Computed values

InGaZnO4 in P2/m, Hf on In's site next to interstitial O, Ga and Zn ordered in rows, charge 0, spin 1/2, on the In site with 6 O at a mean 2.19 Å, about Cs symmetry; r²SCAN on HSE06 geometries (remark: this charge is never the stable one); net spin on all the Ga atoms 0.00 electrons; net spin on all the Hf atoms -0.02 electrons; net spin on all the In atoms -0.01 electrons; net spin on all the O atoms 1.02 electrons; net spin on all the Zn atoms 0.00 electrons
GaN (gallium mononitride), N interstitial, charge +2, spin 1/2, about C1 symmetry; DD-PBE0 on HSE06 geometries; net spin on all the Ga atoms 0.09 electrons; net spin on all the N atoms 0.92 electrons
beta-gallia in C2/m, complex of a N atom occupying an O lattice site and a vacancy on the O sublattice, charge 0, spin 1/2, on the O site with 3 Ga at a mean 1.91 Å and the O site with 4 Ga at a mean 2.01 Å, about Cs symmetry; DD-PBE0 on HSE06 geometries (remark: this charge is never the stable one); net spin on all the Ga atoms 0.64 electrons; net spin on all the N atoms 0.03 electrons; net spin on all the O atoms 0.33 electrons